Simulation summary

According to HSE06, the Li<sub>3</sub>O<sub>4</sub>U (100) surface (I4/mmm, #139) (film 8.9 angstroms in thickness) has a net magnetization of 0.12 μB per atom.
At the LDA level, the fluorite-type PtSn<sub>2</sub> (110) surface (film 4.6 angstroms in thickness) shows a workfunction of 4.65 eV.
According to PBEsol, a neutral Sn interstitial in PtNi2Sn4 (R-3m) (28-atom cell) has a density of states N(E) averaged over approximately E<sub>F</sub> ± 0.4 eV of 0.365 states/eV per atom.
At the r²SCAN level, Ag2Al (Fmmm) shows a computed energy band gap of 0.00 eV.
According to PBEsol, BaPd2Ge (P63/mmc) (remark: without LO-TO splitting) has a highest-frequency Γ mode without LO–TO splitting of 207 cm^-1.
According to PET-MAD-S 1.6 (machine-learned potential), Ga<sub>2</sub>In<sub>2</sub>Mg (P4/mbm, #127) has a G<sub>H</sub> of 8.41 GPa, a polycrystalline Young's modulus (Hill) of 23.74 GPa, a second-order elastic constant C<sub>11</sub> of 64.09 GPa, a second-order elastic constant C<sub>12</sub> of 42.55 GPa, a second-order elastic constant C<sub>13</sub> of 31.72 GPa and a second-order elastic constant C<sub>33</sub> of 62.98 GPa.
According to optPBE-vdW, a neutral missing In atom (site 1 of 3) in GaIn<sub>5</sub>Sb<sub>6</sub> (P2, #3) (24 atoms/cell) has a computed occupied-unoccupied gap of 0.000 eV.
According to PBEsol, the MoPt<sub>3</sub> (110) surface (Pmmm, #47) (film 9.0 angstroms in thickness) has a density of states N(E) averaged over approximately E<sub>F</sub> ± 0.2 eV of 0.914 states/eV per atom.
At the r²SCAN level, the B<sub>2</sub>NP (100) surface (P-4m2, #115) (film 4.3 angstroms in thickness) shows a surface formation energy of 1.80 J/m².
At the PBEsol level, a N dopant on an O site (6-fold site) in A-type Gd<sub>2</sub>O<sub>3</sub> (1 in every 18 substituted) (remark: doubtful) shows an a-axis lattice constant of 3.701 Å, a c lattice constant of 5.845 Å, an average distance from the dopant site to its 6 nearest neighbors of 2.584 Å and a change in cell volume per atom of 0.131 %.
At the TPSSh level, Cd4ZnS4Se (Cm) shows a computed maximum bandgap in the neighbourhood of the Fermi energy of 1.955 eV and a computed occupied-unoccupied gap of 1.955 eV.
At the r²SCAN level, Ba<sub>2</sub>CI<sub>2</sub>N<sub>2</sub> (C2/m, #12) shows a V/N of 30.2 Å^3/atom.